Computed values

Q: What does PET-MAD-S 1.6 (machine-learned potential) give for TiMoN (space group I-4m2) (remark: without LO-TO splitting)?
A: The highest optical phonon frequency at Γ is 708 1/cm.

Task: estimate the SevenNet-l3i5 (machine-learned potential) result for IrWO$_4$ (space group No. 65) (remark: without LO-TO splitting).
Answer: highest optical phonon frequency at Γ 736 1/cm

Task: estimate the PET-OMAD-S (machine-learned potential) result for Zr$_3$CN$_2$ (space group No. 164) (remark: without LO-TO splitting).
Answer: highest optical phonon frequency at Γ 595 1/cm

Q: What does SevenNet-l3i5 (machine-learned potential) give for TlBiSeTe (space group R3m) (remark: without LO-TO splitting)?
A: The highest optical phonon frequency at Γ is 124 1/cm.

Q: What does PET-MAD-S 1.6 (machine-learned potential) give for CoPtOSe (space group No. 160) (remark: without LO-TO splitting)?
A: The highest optical phonon frequency at Γ is 623 1/cm.

Task: estimate the GGA-PBEsol result for NiRuSi$_2$ (space group No. 4) (remark: without LO-TO splitting).
Answer: highest optical phonon frequency at Γ 440 1/cm

Q: What does GGA-PBE give for AlGa$_2$NP$_2$ (space group No. 8) (remark: without LO-TO splitting)?
A: The highest optical phonon frequency at Γ is 645 1/cm.

Q: What does GGA-PBE give for Cd3Zn2Se4Te (space group Cm) (remark: without LO-TO splitting)?
A: The highest optical phonon frequency at Γ is 196 1/cm.

Task: estimate the PET-OMat-S+D3(BJ) (machine-learned potential) result for SnZrS$_4$ (space group No. 10) (remark: without LO-TO splitting).
Answer: highest optical phonon frequency at Γ 332 1/cm

Q: What does PET-OMAD-S (machine-learned potential) give for Zn$_2$Mg$_2$STe$_3$ (space group No. 8) (remark: without LO-TO splitting)?
A: The highest optical phonon frequency at Γ is 340 1/cm.

Q: What does GGA-PBE give for Fe2CoCu (space group Pmmm) (remark: without LO-TO splitting)?
A: The highest optical phonon frequency at Γ is 271 1/cm.

Q: What does GGA-PBE give for trigonal AlInBAs3 (space group P3m1) (remark: without LO-TO splitting)?
A: The highest optical phonon frequency at Γ is 591 1/cm.

Q: What does MACE-MPA-0 (machine-learned potential) give for TaMoN2 (space group Imm2) (remark: without LO-TO splitting)?
A: The highest optical phonon frequency at Γ is 555 1/cm.

Task: estimate the PET-OMAD-S (machine-learned potential) result for Al$_2$CuAg (space group No. 8) (remark: without LO-TO splitting).
Answer: highest optical phonon frequency at Γ 329 1/cm

Task: estimate the rev-vdW-DF2 result for ScGeBiTe$_4$ (space group No. 160) (remark: without LO-TO splitting).
Answer: highest optical phonon frequency at Γ 218 1/cm

Task: estimate the MACE-MPA-0 (machine-learned potential) result for SnPb$_4$S$_2$Te$_3$ (space group No. 166) (remark: without LO-TO splitting).
Answer: highest optical phonon frequency at Γ 205 1/cm

Q: What does EAM (force field) give for CuAgCo$_2$ (space group No. 8) (remark: without LO-TO splitting)?
A: The highest optical phonon frequency at Γ is 261 1/cm.

Task: estimate the GGA-PBEsol result for Al$_4$PAsSb$_2$ (space group No. 8) (remark: without LO-TO splitting).
Answer: highest optical phonon frequency at Γ 407 1/cm

Q: What does MACE-MPA-0 (machine-learned potential) give for TiBi$_{2}$AlO$_{6}$ (space group R$\bar{3}$, #148) (remark: without LO-TO splitting)?
A: The highest optical phonon frequency at Γ is 607 1/cm.

Q: What does GGA-PBE give for TiNbRu2 (space group P4/mmm) (remark: without LO-TO splitting)?
A: The highest optical phonon frequency at Γ is 289 1/cm.

Task: estimate the MACE-MPA-0 (machine-learned potential) result for PdCoOSe (space group R3m) (remark: doubtful: it relaxed to a cell whose proportions differ from the given one's by over 8%; without LO-TO splitting).
Answer: highest optical phonon frequency at Γ 449 1/cm

Q: What does PET-OMat-S (machine-learned potential) give for PVO$_4$ (space group No. 82) (remark: without LO-TO splitting)?
A: The highest optical phonon frequency at Γ is 992 1/cm.

Q: What does MACE-MPA-0 (machine-learned potential) give for MoGeSi (space group No. 107) (remark: without LO-TO splitting)?
A: The highest optical phonon frequency at Γ is 317 1/cm.

Q: What does SevenNet-0 (machine-learned potential) give for SnAuNi$_2$ (space group No. 225) (remark: without LO-TO splitting)?
A: The highest optical phonon frequency at Γ is 162 1/cm.